Calculations on a Si dangling bond (backed by three O) near the interface of SiO2 on Si0.5Ge0.5(001) strained to Si (3.6 Å into the amorphous SiO2 from interface 2, total charge 0, reaction: Si-H + H2O → Si-OH + H2) with r2SCAN+rVV10 (remark: one path at one site in one model; an end point may not be fully relaxed; not checked against measurements) yield an initial-state energy relative to the isolated neutral passivated site and gas-phase H2O of -0.47 eV and an energy at the top of the reaction barrier, taking the isolated uncharged passivated site plus H2O in vacuum as zero of 1.03 eV. With HISS, we obtain for a Si dangling bond (backed by three O) near the interface of SiO2 on Si(110) (4.3 Å into the amorphous SiO2 from interface 2, total charge 0, reaction: Si-H + H2O → Si-OH + H2) (remark: one path at one site in one model; may include a change elsewhere in the stack; the reactants have a lower arrangement; not checked against measurements) an initial-state energy relative to the isolated neutral passivated site and gas-phase H2O of 0.50 eV. Calculations on a Si dangling bond (backed by three N) near the interface of Si3N4 on the polar faces of Al0.25Ga0.75N (1.0 Å into the amorphous Si3N4 from interface 2, the N face, (000-1), of Al0.25Ga0.75N against Si3N4, total charge 0, reaction: Si-H + H2O → Si-OH + H2) with RPBE (remark: one path at one site in one model; not checked against measurements) yield an initial-state energy relative to the isolated neutral passivated site and gas-phase H2O of 0.74 eV, an energy at the top of the reaction barrier, taking the isolated uncharged passivated site plus H2O in vacuum as zero of 2.33 eV and an energy of the final state with respect to the neutral passivated site alone and a free H2O molecule of 1.01 eV. With HSE06 hybrid DFT, we obtain for Si dangling bond back-bonded to two Si and one O near the HfSiO4/Si(001) interface (0.6 Å into the Si from interface 2, the lower (001) face of Si against HfSiO4, total charge 0, reaction: Si-Cl + H2O → Si-OH + HCl) (remark: one path at one site in one model; the molecule starts bonded to another atom; not checked against measurements) an initial-state energy relative to the isolated neutral passivated site and gas-phase H2O of -0.67 eV.